Simulation summary

| Formula | Space group | Theory | Result |
|---|---|---|---|
| Au1 C2 Cu1 Sc4 | P-6m2 | r²SCAN | mean Bader charge on scandium atoms 1.66 e; mean Bader charge on copper atoms -1.12 e; mean Bader charge on gold atoms -1.09 e; mean Bader charge on carbon atoms -2.21 e |
| BaPd2In2 | P4/nmm | r²SCAN | mean Bader charge on barium atoms 1.29 e; mean Bader charge on palladium atoms -0.89 e; mean Bader charge on indium atoms 0.25 e |
| Fe1 Pt3 Si4 Zr2 | P-4m2 | r²SCAN | mean Bader charge on zirconium atoms 1.73 e; mean Bader charge on iron atoms -0.04 e; mean Bader charge on platinum atoms -2.17 e; mean Bader charge on silicon atoms 0.77 e |
| Ge3 Y1 | Cmcm | r²SCAN | mean Bader charge on yttrium atoms 1.62 e; mean Bader charge on germanium atoms -0.54 e |
| Ba1 Bi1 Cl6 Cs1 | P-31c | r²SCAN+rVV10 | mean Bader charge on cesium atoms 0.89 e; mean Bader charge on barium atoms 1.62 e; mean Bader charge on bismuth atoms 1.77 e; mean Bader charge on chlorine atoms -0.71 e |
| Ag3 Br10 K4 | I4/mmm | r²SCAN+rVV10 | mean Bader charge on potassium atoms 0.88 e; mean Bader charge on silver atoms 0.65 e; mean Bader charge on bromine atoms -0.55 e |
| Sr2Ni2Sn2N | C2/m | r²SCAN | mean Bader charge on strontium atoms 1.40 e; mean Bader charge on nickel atoms -0.34 e; mean Bader charge on tin atoms -0.36 e; mean Bader charge on nitrogen atoms -1.40 e |
| Ba2NiAgZn6 | Fm-3m | r²SCAN | mean Bader charge on barium atoms 1.18 e; mean Bader charge on nickel atoms -0.67 e; mean Bader charge on silver atoms -0.81 e; mean Bader charge on zinc atoms -0.15 e |
| Nb2 Ta1 Zr1 | P4/mmm | r²SCAN | mean Bader charge on zirconium atoms 0.74 e; mean Bader charge on tantalum atoms -0.17 e; mean Bader charge on niobium atoms -0.28 e |
| B4 Cr3 Mo3 | Amm2 | r²SCAN | mean Bader charge on molybdenum atoms 0.67 e; mean Bader charge on chromium atoms 0.67 e; mean Bader charge on boron atoms -1.00 e |
| Nb5 Ru4 Ta1 | C2/m | r²SCAN | mean Bader charge on tantalum atoms 0.91 e; mean Bader charge on niobium atoms 0.81 e; mean Bader charge on ruthenium atoms -1.24 e |
| Ag8 As3 S16 Sb5 | P1 | r²SCAN | mean Bader charge on silver atoms 0.46 e; mean Bader charge on antimony atoms 1.24 e; mean Bader charge on arsenic atoms 0.84 e; mean Bader charge on sulfur atoms -0.77 e |